Sc8BiSb5 (space group I-4), Pb substituting for Sb (site 1 of 2), 1 in 10; r2SCAN; density of states within about 0.4 eV of the Fermi energy: 0.938 states/eV per atom
AuBiCu5Sn5 (space group P1, triclinic), neutral Cu-on-Sn antisite (Cu_Sn) (site 2 of 5), 24-atom cell; AM05; density of states within about 0.4 eV of the Fermi energy: 0.361 states/eV per atom
Gd3MgO (space group R-3m, rhombohedral), Ca dopant on a Mg site (Ca_Mg), 1 in 6; PBEsol; density of states within about 0.4 eV of the Fermi energy: 1.294 states/eV per atom; degree of spin polarisation around E_F: 1.05 %; total magnetic moment per cell: 0.127 μ_B; largest local magnetic moment (spin contribution): 6.996 μ_B
mitrofanovite Pt3Te4 (space group R-3m, rhombohedral), Re dopant on a Pt site (Re_Pt) (next to 3 Pt and 3 Te), 1 in 12; PBEsol; density of states within about 0.4 eV of the Fermi energy: 0.377 states/eV per atom
Pd7Sn (space group Fm-3m, cubic); PBEsol; density of states within about 0.4 eV of the Fermi energy: 1.119 states/eV per atom
CuRh3 (space group I4/mmm, tetragonal); HSE06; density of states within about 0.4 eV of the Fermi energy: 0.739 states/eV per atom
Cu3La2Pt (space group Fmmm, orthorhombic); PBEsol; density of states within about 0.4 eV of the Fermi energy: 0.616 states/eV per atom
Al6CoSi2 (space group P31m, trigonal), neutral Al-on-Si antisite (Al_Si), 27-atom cell; optB86b-vdW; density of states within about 0.4 eV of the Fermi energy: 0.264 states/eV per atom
Ba2AgZn4Al3 (space group P-4m2); v2-sregTM; density of states within about 0.4 eV of the Fermi energy: 0.523 states/eV per atom
Mn2FeGeN (space group I4/mcm); LDA; density of states within about 0.4 eV of the Fermi energy: 1.064 states/eV per atom
Co3Hf2Mn (space group R-3m, rhombohedral), neutral Hf vacancy (V_Hf), 24-atom cell; r2SCAN; density of states within about 0.4 eV of the Fermi energy: 0.779 states/eV per atom; degree of spin polarisation around E_F: -31.26 %; total magnetic moment per cell: 23.79 μ_B; largest local magnetic moment (spin contribution): 3.183 μ_B
Ta4W3Ru (space group Pmmm), neutral N interstitial, 32-atom cell; PBEsol; density of states within about 0.4 eV of the Fermi energy: 0.509 states/eV per atom